First-principles data

According to DFT (r2SCAN), cadmium pyrophosphate (Cd2P2O7) [C2/m, monoclinic] has a bulk modulus B0 of 121 GPa. At the DFT (r2SCAN) level, Zr10Ir3Pt3 [P-62m] shows an elongation of the equilibrium crystal habit of 1, a Wulff shape flatness of 1.19, a relative area of the most exposed facet family in the Wulff construction of 24 %, a Wulff-shape surface energy Σγ_hkl A_hkl/ΣA_hkl of 1.827 J m⁻², a nanoparticle formation energy (size 5 nm) of -0.583 eV/atom and a sphericity (Wulff construction) of 0.97. At the DFT (r2SCAN) level, the (111) face of Pd4AuCd3 [Pmmm, orthorhombic] shows a surface energy of 1.27 J m⁻². According to hybrid DFT (HSE06), half-Heusler LiMgSb [F-43m, cubic] has a calculated band gap Eg of 1.68 eV. According to DFT (r2SCAN), TlTi8Nb8Sb7O48 [P1] has a D_calc of 5.52 g/cc, a ΔE vs. competing phases of 36 meV atom⁻¹ and an energy of cohesion of 6.01 eV/atom. According to DFT (r2SCAN), DyCu4Hg [F-43m, cubic] has a formation energy of -0.27 eV/atom. According to DFT (r2SCAN), Ta4ZnB [P4/mcc, tetragonal] has an orientationally averaged coefficient of linear thermal expansion αL at room temperature from fully quasiharmonic r²SCAN calculations of 6.5 ×10⁻⁶ K⁻¹ and a fraction of the positive contribution to thermal expansion canceled by modes with negative Grüneisen parameters at room temperature (r2SCAN) of 0.00 %. According to DFT (PBEsol), Ti4MoCo [Cmmm, orthorhombic] has a D_calc of 6.51 g/cc, a ΔE vs. competing phases of 33 meV atom⁻¹ and a Fermi-level density of states of 1.46 per eV per atom. At the r2SCAN+rVV10 level, NbSe5 [Cmcm, orthorhombic] shows an interlayer slip barrier per unit area of 3.99 meV/Å² and an interlayer sliding barrier (at the harder gap if there are two) of 3.99 meV/Å². According to r2SCAN+rVV10, potassium hydrosulfide (KSH) [P2_1/m, monoclinic] has a bulk modulus B0 of 18 GPa. According to DD-RSH-CAM, CuAu-type In0.5Ga0.5As has a calculated electronic band gap from the dielectric-dependent range-separated hybrid DD-RSH-CAM of 0.80 eV. As measured, In0.5Ga0.5As (alloy) has a band gap of 0.8 eV (polycrystal, 100 K, direct, n = 5e16 to 2.5e18 cm-3, photoconductivity). At the DFT (r2SCAN) level, MnAu8 [I4/mmm] shows a formation energy of -0.10 eV/atom. According to r2SCANh, Mg8Hg7CdSi16As32 [I-4, tetragonal] has a formation energy of -0.26 eV/atom. According to DFT (r2SCAN), the (100) surface of Zr54Os17 [Immm] has a surface energy of 1.92 J m⁻². According to hybrid DFT (HSE06), InGaAl2O6 [C2/c, monoclinic] has a calculated direct band gap of 3.60 eV. At the hybrid DFT (HSE06) level, Ga4SnSb2S [I-42m, tetragonal] shows a calculated direct band gap of 0.74 eV and a calculated band gap with SOC of 0.65 eV.